Computed values

Within DFT (r2SCAN), Hg₃SnS₄ (#215) is found to have a me* of 0.30 mₑ.
Within r2SCAN+rVV10, CoGaInScO₆ (#146) (remark: doubtful) is found to have a me* of 2.58 mₑ.
Within r2SCAN+D3(BJ), CBr₄ (#121) is found to have a me* of 1.23 mₑ.
HfSrBaS₄ (#65) (+1% biaxial strain in the (001) plane, other dimensions held) was studied in BLYP (remark: doubtful), where its me* equals 0.26 mₑ.
Ti₂BaO₅ (#62) (+1.6% uniaxial strain along [010], other dimensions held) was studied in DFT (PBEsol), where its me* equals 1.99 mₑ.
gahnite (Al₂ZnO₄) was studied in hybrid DFT (HSE06), where its me* equals 0.37 mₑ.
C16H8F6O6S2 (P-1) was studied in r2SCAN+D3(BJ) (remark: doubtful), where its me* equals 2.79 mₑ.
Within DFT (PBEsol), Hg2Zn5S7 (I-4m2) (-3% biaxial strain in the (001) plane, other dimensions held) is found to have a me* of 0.15 mₑ.
cubic perovskite PbCsF₃ was studied in DFT (PBEsol), where its me* equals 0.41 mₑ.
WTe₂ (#187) (-1.5% biaxial strain in the (0001) plane) was studied in r2SCAN+rVV10, where its me* equals 0.44 mₑ.
Within rSCAN, tetragonal double perovskite AuAgCs₂Cl₆ (+1.6% uniaxial strain along [001]) is found to have a me* of 0.33 mₑ.
R-phase FeBiO₃ (+2% biaxial strain in the (11-20) plane) was studied in DFT (PBEsol) (remark: doubtful), where its me* equals 6.08 mₑ.
Sc₂MgSiS₆ (#148) was studied in DFT (PBEsol) (remark: doubtful), where its me* equals 0.74 mₑ.
SrMoO4 (I4/mcm) was studied in vdW-DF, where its me* equals 1.18 mₑ.
Within DFT (PBEsol), orthorhombic AgCNS (#58) (+2% biaxial strain in the (001) plane) is found to have a me* of 0.66 mₑ.
Within DFT (PBEsol), NaLa2TlSe4 (P2/m) (remark: doubtful) is found to have a me* of 0.69 mₑ.
Within hybrid DFT (HSE06), Au₂KP (#122) (-1.5% biaxial strain in the (001) plane) (remark: doubtful) is found to have a me* of 0.16 mₑ.
C20H16Br2 (P-1) (at 6 GPa) was studied in vdW-DF2, where its me* equals 1.18 mₑ.
ordered AlP₀.₅Sb₀.₅ (#122) (-2.4% uniaxial strain along [100], other dimensions held) was studied in DFT (r2SCAN), where its me* equals 0.34 mₑ.
Within hybrid DFT (HSE06), BiMg₂PO₆ (#63) is found to have a me* of 0.82 mₑ.
Within TASK, BaHOBr (#186) (on the lattice of SrHOBr) is found to have a me* of 0.80 mₑ.
CaS₂ (#205) was studied in OFR2, where its me* equals 1.50 mₑ.
Within HSE12s, TiMnF₆ (#2) (-1% biaxial strain in the (010) plane) (remark: doubtful) is found to have a me* of 5.73 mₑ.
Within rMS-RPBEl, AlScCs₂C₄O₁₂ (#2) (remark: doubtful) is found to have a me* of 2.06 mₑ.